{"formula": "LiPrSb", "sg": "P4/nmm", "case": "(001) surface", "xc": "DFT-r2SCAN", "electron work function [eV]": 2.89}
{"formula": "Ni1 Ti2 (100)", "sg": "#227", "xc": "DFT-r2SCAN", "electron work function [eV]": 3.67}
{"formula": "Al1 Ge1 V6 (112)", "sg": "#123", "xc": "DFT-r2SCAN", "electron work function [eV]": 4.53}
{"formula": "Nb3VS6", "sg": "P6322", "case": "(0001) surface", "xc": "DFT-r2SCAN", "electron work function [eV]": 3.89}
{"formula": "Zr5AlSn2", "sg": "I4/mcm", "case": "(211) surface", "xc": "DFT-r2SCAN", "electron work function [eV]": 3.38}
{"formula": "Li3MgAu2", "sg": "C2/m", "case": "(11-1) surface", "xc": "DFT-r2SCAN", "electron work function [eV]": 2.93}
{"formula": "Hf1 Mo2 (311)", "sg": "#227", "xc": "DFT-r2SCAN", "electron work function [eV]": 3.94}
{"formula": "Al1 C2 Ti4 (023)", "sg": "#63", "xc": "DFT-r2SCAN", "electron work function [eV]": 3.73}
{"formula": "Hf1 Te2 Tl1 (0001)", "sg": "#164", "xc": "r2SCAN+rVV10", "electron work function [eV]": 2.86}
{"formula": "Fe8 Ga2 Ge1 (010)", "sg": "#12", "xc": "DFT-r2SCAN", "electron work function [eV]": 4.67}
{"formula": "As2 La1 Ni4 (100)", "sg": "#136", "xc": "DFT-r2SCAN", "electron work function [eV]": 4.27}
{"formula": "Cu2 La3 (105)", "sg": "#139", "xc": "DFT-r2SCAN", "electron work function [eV]": 3.03}
{"formula": "Ga3 Pr1 Zn1 (110)", "sg": "#119", "xc": "DFT-r2SCAN", "electron work function [eV]": 3.92}
{"formula": "Rh1 Sc1 Si2 (110)", "sg": "#62", "xc": "DFT-r2SCAN", "electron work function [eV]": 4.13}
{"formula": "Ir4 Mg1 Tm3 (11-20)", "sg": "#166", "xc": "DFT-r2SCAN", "electron work function [eV]": 4.01}
{"formula": "Fe3Co7", "sg": "C2/m", "case": "(101) surface", "xc": "DFT-r2SCAN", "electron work function [eV]": 4.85}
{"formula": "Ga3 Ni4 Sc2 (11-20)", "sg": "#166", "xc": "DFT-r2SCAN", "electron work function [eV]": 3.93}
{"formula": "Al3 Hf2 Mo1 (21-31)", "sg": "#166", "xc": "DFT-r2SCAN", "electron work function [eV]": 3.86}
{"formula": "Ge2 Th1 (021)", "sg": "#63", "xc": "DFT-r2SCAN", "electron work function [eV]": 4.23}
{"formula": "Pt5Au4", "sg": "I4/mmm", "case": "(211) surface", "xc": "DFT-r2SCAN", "electron work function [eV]": 5.34}
{"formula": "Au1 Ba1 Mg11 (011)", "sg": "#12", "xc": "DFT-r2SCAN", "electron work function [eV]": 3.55}
{"formula": "Fe6 Ge4 Zr1 (10-11)", "sg": "#166", "xc": "DFT-r2SCAN", "electron work function [eV]": 3.94}
{"formula": "NiAs-type ScTe (10-10)", "xc": "r2SCAN+rVV10", "electron work function [eV]": 3.77}
{"formula": "Ir1 Mn1 Zr1 (121)", "sg": "#74", "xc": "DFT-r2SCAN", "electron work function [eV]": 4.00}